First-principles data

(11-20) rhombohedral ordered AlP0.2As0.6Sb0.2 surface (R3m), 6.1 Å film by LDA -> E_vac − E_CBM 5.03 eV
aluminum indium gallium selenide (Al4InGaSe6), two-dimensional (2D) nanosheet by r²SCAN (remark: doubtful) -> E_vac − E_CBM 3.78 eV
TiO2-II (Pbcn), (100) surface, 4.6 Å film by GGA-PBE -> E_vac − E_CBM 4.84 eV; vs lab value: TiO2 (rutile, P42/mnm): electron affinity 3.9 eV (approximate)
(11-20) hexagonal CaFCl surface (P63/mmc), 3.9 Å film by r²SCAN+rVV10 -> E_vac − E_CBM 2.21 eV
HfSn3S6Se2, two-dimensional (2D) nanosheet by HSE06 -> E_vac − E_CBM 5.57 eV
Ga2AlAs3 (Imm2), (010) surface, 12.2 Å film by HSE06@PBE -> E_vac − E_CBM 3.85 eV
tetragonal lanthanum cobalt silicide (LaCoSi) (P4/nmm), (100) surface, 4.0 Å film by LDA -> E_vac − E_CBM 3.21 eV
tin dioxide, (100) slab, about 7 Å thick, with S for the outermost O by r²SCAN+rVV10 -> E_vac − E_CBM 5.81 eV
I-copper tungsten sulfide, two-dimensional (2D) nanosheet, 1 layer by LDA -> E_vac − E_CBM 4.15 eV
ordered InSe0.5S0.5, two-dimensional (2D) nanosheet by GGA-PBEsol (remark: doubtful) -> E_vac − E_CBM 4.52 eV
(001) germanium surface, 21.3 Å film, hydrogen-capped by GGA-PBEsol -> E_vac − E_CBM 3.90 eV
(11-20) trigonal lanthanum lutetium oxide surface (P3m1), 7.5 Å film by r²SCAN -> E_vac − E_CBM 1.02 eV
monoclinic zinc cadmium mercury telluride (Zn2CdHg3Te6) (Cm), (010) surface, 6.7 Å film by GGA-PBEsol -> E_vac − E_CBM 3.78 eV
rhombohedral ordered In0.5Ga0.5S (R3m), two-dimensional (2D) nanosheet, 2 layers by LDA (remark: doubtful) -> E_vac − E_CBM 5.13 eV
rhombohedral indium aluminum oxide (InAlO3) (R3c), (11-20) surface, 5.2 Å film by GGA-PBEsol -> E_vac − E_CBM 4.83 eV
hexagonal magnesium lithium phosphide (MgLiP) (P-62m), (10-10) surface, 5.7 Å film by GGA-PBEsol -> E_vac − E_CBM 3.64 eV
(0001) α-quartz germanium dioxide surface (P3221), 11.4 Å film by HSEsol -> E_vac − E_CBM 4.22 eV
zinc-blende BP (F-43m), (110) surface, 8.0 Å film by SCAN -> E_vac − E_CBM 5.10 eV
tin disulfide, P(S) in a sheet, 1 in 24 by HSE06 (remark: doubtful) -> E_vac − E_CBM 5.77 eV
(11-20) rhombohedral ordered Cd0.5Hg0.5S0.5Se0.5 surface (R3m), 8.5 Å film by r²SCAN -> E_vac − E_CBM 4.50 eV
BiIn2SbTe6, two-dimensional (2D) nanosheet by revTPSS (remark: doubtful) -> E_vac − E_CBM 5.15 eV
(11-20) trigonal Si3CGe2 surface (P3m1), 3.6 Å film by GGA-PBEsol -> E_vac − E_CBM 4.41 eV
monoclinic ordered MoS1.5Se0.5 (C2/m), two-dimensional (2D) nanosheet, 3 layers by r²SCAN (remark: doubtful) -> E_vac − E_CBM 4.09 eV
(010) monoclinic SnGeSb2Te5 surface (Cm), 12.2 Å film by r²SCAN -> E_vac − E_CBM 3.98 eV